With GGA-PBEsol, we obtain for ZrHfSr2N4 (C2/m) a separation of the closest pair of atoms of 2.242 Å.

Calculations on Co2GeSi (P21) with GGA-PBE yield a separation of the closest pair of atoms of 2.319 Å.

Calculations on Al4GeO8 (C2/m) with r2SCAN meta-GGA yield a separation of the closest pair of atoms of 1.743 Å.

Calculations on GeSi4C (Cm) with GGA-PBEsol yield a separation of the closest pair of atoms of 1.902 Å.